{"compound": "monoclinic Pb5Se4Te", "space_group": "C2/m, #12", "method": "DFT-r2SCAN", "lattice parameter a [Å]": 14.65, "b [Å]": 4.418, "lattice parameter c [Å]": 10.83, "density [g/cm³]": 8.054, "⟨dNN⟩ [Å]": 3.089, "conventional unit cell angle β [degrees]": 119.5}
{"compound": "orthorhombic SeO2", "space_group": "Pmc2_1, #26", "system": "uniaxial [010] strain of +1%", "method": "HSE06+D3", "lattice parameter a [Å]": 5.069, "b [Å]": 4.546, "lattice parameter c [Å]": 7.772, "density [g/cm³]": 4.115, "⟨dNN⟩ [Å]": 1.675, "minimum distance from O to its nearest neighbors [Å]": 1.616, "measured": "unstrained SeO2 (downeyite, P42/mbc): density 4.161 g/cm³ (X-ray)"}
{"compound": "tetragonal Y2AuZn", "space_group": "P4/mmm, #123", "method": "DFT-r2SCAN", "lattice parameter a [Å]": 3.595, "lattice parameter c [Å]": 7.042, "density [g/cm³]": 8.030, "⟨dNN⟩ [Å]": 3.090}
{"compound": "rhombohedral Ga5PAs3Sb", "space_group": "R3m, #160", "method": "DFT-r2SCAN", "lattice parameter a [Å]": 4.044, "lattice parameter c [Å]": 49.59, "density [g/cm³]": 5.151, "⟨dNN⟩ [Å]": 2.445}
{"compound": "K2Li2ThO4", "space_group": "C2/m", "system": "-2.25% biaxial strain in the (001) plane", "method": "DFT-PBEsol", "lattice parameter a [Å]": 11.96, "b [Å]": 3.536, "lattice parameter c [Å]": 8.810, "density [g/cm³]": 4.683, "⟨dNN⟩ [Å]": 2.179, "minimum distance from Li to its nearest neighbors [Å]": 1.926}
{"compound": "monoclinic Ta2Nb2Pt", "space_group": "Cm, #8", "system": "uniaxial [010] strain of +1.2%", "method": "DFT-r2SCAN", "lattice parameter a [Å]": 10.06, "b [Å]": 3.441, "lattice parameter c [Å]": 7.115, "density [g/cm³]": 14.14, "⟨dNN⟩ [Å]": 2.812, "minimum distance from Pt to its nearest neighbors [Å]": 2.836}
{"compound": "trigonal Sn6SiC", "space_group": "P3m1, #156", "method": "DFT-r2SCAN", "lattice parameter a [Å]": 4.280, "lattice parameter c [Å]": 14.29, "density [g/cm³]": 5.513, "⟨dNN⟩ [Å]": 2.525, "minimum distance from C to its nearest neighbors [Å]": 2.188, "maximum first-shell bond length around carbon [Å]": 2.188}
{"compound": "rhombohedral LiRhSe2", "space_group": "R-3m, #166", "method": "DFT-r2SCAN", "lattice parameter a [Å]": 3.727, "lattice parameter c [Å]": 18.27, "density [g/cm³]": 6.068, "⟨dNN⟩ [Å]": 2.579}
{"compound": "Na2TlInBr4", "space_group": "P2/m", "system": "-1.5% uniaxial strain along [100]", "method": "DFT-HSE06", "lattice parameter a [Å]": 7.575, "b [Å]": 4.460, "lattice parameter c [Å]": 8.028, "density [g/cm³]": 4.426, "⟨dNN⟩ [Å]": 3.100, "minimum distance from Br to its nearest neighbors [Å]": 3.016}
{"compound": "orthorhombic Sb2Se3", "space_group": "Pnma", "system": "-1% biaxial strain in the (010) plane", "method": "HSE06+D3", "lattice parameter a [Å]": 11.94, "b [Å]": 3.978, "lattice parameter c [Å]": 11.44, "density [g/cm³]": 5.875, "⟨dNN⟩ [Å]": 2.627, "minimum distance from Se to its nearest neighbors [Å]": 2.583, "measured": "Sb2Se3 (Pnma): a = 11.68 Å (300 K, on the paper's own axes); unstrained Sb2Se3 (orthorhombic, Pnma): density 5.81 g/cm³"}
{"compound": "rhombohedral Rh3In4", "space_group": "R-3m, #166", "method": "DFT-r2SCAN", "lattice parameter a [Å]": 4.503, "lattice parameter c [Å]": 21.89, "density [g/cm³]": 9.954, "⟨dNN⟩ [Å]": 2.723}
{"compound": "tetragonal BaPdSnSi2", "space_group": "I4mm, #107", "method": "DFT-r2SCAN", "lattice parameter a [Å]": 4.618, "lattice parameter c [Å]": 10.56, "density [g/cm³]": 6.175, "⟨dNN⟩ [Å]": 2.738, "minimum distance from Sn to its nearest neighbors [Å]": 2.789, "maximum first-shell bond length around tin [Å]": 2.804}
{"compound": "post-perovskite MgGeO3", "space_group": "Cmcm, #63", "system": "(100) biaxial strain, ε = -0.5%", "method": "DFT-r2SCAN", "lattice parameter a [Å]": 2.813, "b [Å]": 9.295, "lattice parameter c [Å]": 6.896, "density [g/cm³]": 5.339, "⟨dNN⟩ [Å]": 1.924, "minimum distance from O to its nearest neighbors [Å]": 1.889, "measured": "unstrained MgGeO3 (ilmenite, R-3): density 4.97 g/cm³"}
{"compound": "tetragonal SrPd2P4", "space_group": "I4/mmm, #139", "method": "DFT-r2SCAN", "lattice parameter a [Å]": 6.925, "lattice parameter c [Å]": 5.661, "density [g/cm³]": 5.192, "⟨dNN⟩ [Å]": 2.387}
{"compound": "tetragonal ZrMoAl6", "space_group": "P4/mmm, #123", "method": "DFT-r2SCAN", "lattice parameter a [Å]": 3.857, "lattice parameter c [Å]": 8.614, "density [g/cm³]": 4.524, "⟨dNN⟩ [Å]": 2.727}
{"compound": "Sr2CuO4", "space_group": "I4/mmm", "system": "at 4 GPa", "method": "DFT-r2SCAN", "lattice parameter a [Å]": 3.810, "lattice parameter c [Å]": 12.13, "density [g/cm³]": 5.709, "⟨dNN⟩ [Å]": 2.059, "minimum distance from O to its nearest neighbors [Å]": 1.902, "maximum first-shell bond length around oxygen [Å]": 1.905, "measured": "Sr2CuO4 (I4/mmm) at ambient pressure: a = 3.795, c = 12.507 Å (oxygen content 4-δ)"}